Calculated properties

Compound; Symmetry; Case; Theory; Result; lab value
TiNb2Sn; Ama2; -; DFT-PBE; "calculated density 7.88 g/cm^3; cohesive energy E_c 5.81 eV/atom; electronic DOS g(E_F) 1.72 per eV per atom"; -
Ti2Al; P-6m2; -; DFT-r2SCAN; "calculated density 4.07 g/cm^3; ΔE vs. competing phases 47 meV atom⁻¹; cohesive energy E_c 4.62 eV/atom; electronic DOS g(E_F) 0.75 per eV per atom"; -
CsNi2Te2; I4/mmm; -; DFT-PBE; "calculated density 6.14 g/cm^3; cohesive energy E_c 3.40 eV/atom; electronic DOS g(E_F) 1.25 per eV per atom"; -
Tl2HgF6; P4mm; -; DFT-r2SCAN; "calculated density 6.84 g/cm^3; cohesive energy E_c 2.94 eV/atom"; -
NaBaCrH6; F-43m; -; DFT-r2SCAN; "calculated density 3.05 g/cm^3; cohesive energy E_c 2.68 eV/atom"; -
WTeO6; R-3; -; r2SCAN+D4; "calculated density 7.06 g/cm^3; ΔE vs. competing phases 21 meV atom⁻¹"; -
LiCrF4; I41md; -; r2SCAN+U; "calculated density 3.58 g/cm^3; ΔE vs. competing phases -6 meV atom⁻¹"; -
SrMnO2; P21/c; -; r2SCAN+U; calculated density 4.66 g/cm^3; -
CsCdSbS3; Ama2; -; DFT-r2SCAN; "calculated density 4.18 g/cm^3; ΔE vs. competing phases 32 meV atom⁻¹"; -
Li6MgMoO6F2; Immm; -; DFT-r2SCAN; "calculated density 3.54 g/cm^3; ΔE vs. competing phases 26 meV atom⁻¹; cohesive energy E_c 4.79 eV/atom"; -
LiSbSiO5; Cc; -; DFT-r2SCAN; "calculated density 4.28 g/cm^3; ΔE vs. competing phases 5 meV atom⁻¹; cohesive energy E_c 5.16 eV/atom"; -
CrNbF6; I4/mmm; -; DFT-r2SCAN; "calculated density 3.14 g/cm^3; ΔE vs. competing phases 69 meV atom⁻¹; cohesive energy E_c 4.94 eV/atom"; -
iron(III) oxyfluoride (FeOF); Pca21; -; r2SCAN+rVV10; "calculated density 4.72 g/cm^3; ΔE vs. competing phases -8 meV atom⁻¹; cohesive energy E_c 5.03 eV/atom"; FeOF (rutile, P42/mnm): density = 4.56 g/cm³ (X-ray density, X-ray cell)
CeNiAl; P-62m; -; DFT-r2SCAN; "calculated density 6.84 g/cm^3; ΔE vs. competing phases -33 meV atom⁻¹; cohesive energy E_c 4.62 eV/atom; electronic DOS g(E_F) 0.64 per eV per atom"; -
Ta5W3PdS; P4/nmm; -; DFT-PBE; "calculated density 15.58 g/cm^3; ΔE vs. competing phases 13 meV atom⁻¹; cohesive energy E_c 7.55 eV/atom; electronic DOS g(E_F) 0.57 per eV per atom"; -
SiPH4I3; P1; -; r2SCAN+D4; "calculated density 3.48 g/cm^3; ΔE vs. competing phases 99 meV atom⁻¹"; -
CsGa2Cl7; C2; -; DFT-PBE; "calculated density 1.89 g/cm^3; ΔE vs. competing phases 4 meV atom⁻¹; cohesive energy E_c 3.00 eV/atom"; -
NaTl2Pb; Fm-3m; -; DFT-r2SCAN; "calculated density 9.10 g/cm^3; ΔE vs. competing phases 25 meV atom⁻¹; cohesive energy E_c 2.13 eV/atom; electronic DOS g(E_F) 0.54 per eV per atom"; -
AlB2-type tantalum diboride; P6/mmm; spin-unpolarized; DFT-PBE; "calculated density 12.17 g/cm^3; cohesive energy E_c 7.53 eV/atom; electronic DOS g(E_F) 0.33 per eV per atom"; TaB2 (P6/mmm): density = 12.6 g/cm³ (298 K), cohesive energy = 502.9 kcal/mol, or 7.269 eV per atom (derived from formation enthalpy at 298 K)
Li2HfI6; C2; -; r2SCAN+rVV10; "calculated density 5.11 g/cm^3; cohesive energy E_c 3.24 eV/atom"; -
Hg2Pd3VS6; P-3m1; -; DFT-r2SCAN; "calculated density 7.05 g/cm^3; ΔE vs. competing phases 40 meV atom⁻¹; cohesive energy E_c 3.48 eV/atom; electronic DOS g(E_F) 0.25 per eV per atom"; -
beta-sodium manganese(III) oxide; -; -; r2SCAN+U+rVV10; "calculated density 4.29 g/cm^3; ΔE vs. competing phases -70 meV atom⁻¹"; density = 4.2 g/cm³ (β)
Hf5Sn2Se12; C2/m; -; r2SCAN+rVV10; "calculated density 6.19 g/cm^3; ΔE vs. competing phases 73 meV atom⁻¹; cohesive energy E_c 5.08 eV/atom"; -
Nb6TcAu; Pm-3; -; DFT-r2SCAN; "calculated density 10.13 g/cm^3; cohesive energy E_c 6.20 eV/atom; electronic DOS g(E_F) 0.84 per eV per atom"; -